Compound; Case; Functional; Remark; Result
amorphous In2O3; "O atom (bonded to 4 In; 3.07 Å from the defect) at interstitial H (charge -1; as a hydroxyl; nearest metals In at 2.5 Å, In at 2.7 Å, In at 2.8 Å, In at 2.9 Å and In at 2.9 Å)"; LAK on r²SCAN geometries; "such values missed their lab check; a learned potential made the glass; it may ionize in a larger cell; metals trap two of the electrons, and in HSE06 such forms are almost never as stable as charge +1; includes a lasting rearrangement of the glass"; NQCC C_Q for ¹⁷O 4.35 MHz
amorphous mixed oxide of indium, gallium and zinc in the atomic proportions 2:1:3; "13 O atoms (those within 4 Å of the defect) at an O vacancy (charge 0; the missing O was bonded to 2 In and 2 Zn; nearest metals In at 1.6 Å, Zn at 1.8 Å, In at 2.3 Å, Zn at 2.5 Å and Zn at 3.4 Å)"; DFT (r2SCAN); "not checked against measurements; a learned potential made the glass"; mean initial-state chemical shift in O 1s binding energy with respect to the same sites in the defect-free host -0.01 eV
4H-SiC; niobium at the silicon position, 4H polytype, charge 0, spin 1/2, on the quasi-cubic site of Si, about C1 symmetry, nucleus: Si with 4 C at 1.85 to 1.89 Å, 3.11 Å from the atom with the most spin; PBEsol on HSE06 geometries; "not fully relaxed; the isotropic part lacks core polarization"; "A_iso(²⁹Si) -56.5 MHz; anisotropic ²⁹Si hyperfine constant b (A∥ = a + 2b) -2.01 MHz"
reaction Pt(CH3)2(cod)(g) + 10 N2H4(g) → Pt(s) + 10 HCN(g) + 9 H2(g) + 10 NH3(g); cod: 1,5-cyclooctadiene; rev-vdW-DF2; this method missed its lab check, putting depositions too far uphill; "ΔE_elec of reaction 3.23 eV; free energy of reaction, ΔGr, at 200 °C and a partial pressure of 1 bar for each gas -12.24 eV; free energy of reaction, ΔGr, at 300 °C and a partial pressure of 1 bar for each gas -14.84 eV; free energy of reaction, ΔGr, at 400 °C and a partial pressure of 1 bar for each gas -17.46 eV"